First-principles data

tetragonal Ag8 Ge1 (I4/mmm, tetragonal) | r2SCAN+SOC (remark: doubtful: it includes the strain energy of another functional's geometry) | ΔE_f: 0.06 eV per atom
rhombohedral V11 W2 (R-3m, rhombohedral), neutral W vacancy, 52-atom supercell, W-rich conditions | HSE06 (remark: doubtful: it includes the strain energy of another functional's geometry) | E_f: 6.54 eV